Within HSE06, SrMg2V2O8 [R3m] is found to have an energy of formation of -2.58 eV/atom.

Within PBEsol, a (10-10)-oriented film of barium monoxide (thickness ≈ 8 Å, Pb substituted for the outermost Ba) is found to have an ionization energy of 4.51 eV.

Within PBEsol, Co7Pd4Ni3 [P3m1] is found to have a density of states within about 0.4 eV of the Fermi level of 1.153 states/eV per atom, a spin polarisation near the Fermi level of -56.93 %, a shear modulus (Hill average) of 84.74 GPa, a Young's modulus (Hill average) of 225.5 GPa, an elastic constant C11 of 364.7 GPa and an elastic constant C12 of 169.8 GPa.

Within r2SCAN, the (10-10) surface of Cd6Se5Te [P31m] (19.6 Å film) is found to have an electron affinity of 4.43 eV.

Hf substituting for Ca in CaLaAl2Si2 [P-3m1] (1 in 4) was studied in r2SCAN, where its substitution energy equals 0.81 eV.

Within SevenNet-l3i5 (machine-learned potential), ordered TiW0.5Mo0.5C2 [C2/m] is found to have a shear modulus (Hill average) of 138.7 GPa, a Young's modulus (Hill average) of 357.5 GPa, a Poisson's ratio (Hill average) of 0.289, a longitudinal speed of sound in a polycrystal of 7.397 km/s, a transverse speed of sound in a polycrystal of 4.032 km/s and an elastic Debye temperature of 615.3 K.

A neutral Pd-on-Zn antisite in MgPd2Zn [I4/mmm] (32-atom cell, from the pure elements) was studied in HSE06 (remark: doubtful: it includes the strain energy of another functional's geometry), where its defect formation energy equals 0.42 eV.

An ultrathin sheet of ordered W0.5Mo0.5S1.5Se0.5 [Pmn21] (2L) was studied in r2SCAN+D3(BJ), where its cleavage energy equals 0.49 J/m2.